Crystal	Symmetry	Case	Method	Result
tetragonal CoPt3	P4/mmm, no. 123	-	rSCAN	average DOS within approximately ±0.2 eV of the Fermi level 0.849 states/eV per atom; average electron speed at the Fermi level 4.752 10⁵ m/s; spin polarisation in the vicinity of the Fermi level -43.14 %; Hill shear modulus 94.25 GPa; VRH Young's modulus 251.1 GPa; elastic stiffness constant C11 446.4 GPa
tetragonal Ce2NiRh5B2	I4/mmm, no. 139	-	r2SCAN meta-GGA	average DOS within approximately ±0.2 eV of the Fermi level 1.912 states/eV per atom; spin polarisation in the vicinity of the Fermi level 84.93 %; highest spin moment of any atom 0.407 μ_B
tetragonal SrTi2HfO6	P4/mmm, no. 123	-	DFT (PBEsol)	average DOS within approximately ±0.2 eV of the Fermi level 0.457 states/eV per atom
W2ReS3Se3	Cm	-	r²SCAN+D3(BJ)+SOC	average DOS within approximately ±0.2 eV of the Fermi level 0.470 states/eV per atom
monoclinic Zr2Au4Zn3	C2/m, no. 12	-	DFT-LDA	average DOS within approximately ±0.2 eV of the Fermi level 0.448 states/eV per atom
RhNiAgIn3	Amm2	-2% biaxial strain in the (001) plane	BEEF-vdW	average DOS within approximately ±0.2 eV of the Fermi level 0.456 states/eV per atom; average of the two in-plane principal stresses (tension taken as positive) -3.379 GPa
tetragonal Co3Pd2Si5	P4/mmm, no. 123	in the Co3Ni2Si5 lattice	mBEEF	average DOS within approximately ±0.2 eV of the Fermi level 0.552 states/eV per atom
hexagonal Ni7Sn	P-6m2, no. 187	-	r2SCAN meta-GGA	average DOS within approximately ±0.2 eV of the Fermi level 1.239 states/eV per atom; spin polarisation in the vicinity of the Fermi level -69.82 %; highest spin moment of any atom 0.823 μ_B
tetragonal neptunium diselenide (NpSe2)	P4/nmm, no. 129	-	WC	average DOS within approximately ±0.2 eV of the Fermi level 2.110 states/eV per atom; spin polarisation in the vicinity of the Fermi level 90.48 %; highest spin moment of any atom 3.611 μ_B
orthorhombic Nb8Rh	Fmmm, no. 69	-	SCAN+rVV10	average DOS within approximately ±0.2 eV of the Fermi level 0.852 states/eV per atom
trigonal Eu2CN2O2	P-3m1, no. 164	-	TM	average DOS within approximately ±0.2 eV of the Fermi level 1.188 states/eV per atom; spin polarisation in the vicinity of the Fermi level 100 %; highest spin moment of any atom 5.945 μ_B
tetragonal Co4LiIn3	P4/mmm, no. 123	-	DFT (PBEsol)	average DOS within approximately ±0.2 eV of the Fermi level 0.875 states/eV per atom; spin polarisation in the vicinity of the Fermi level -49.61 %; Hill shear modulus 40.49 GPa; VRH Young's modulus 109.7 GPa; elastic stiffness constant C11 134.3 GPa; elastic stiffness constant C12 122.1 GPa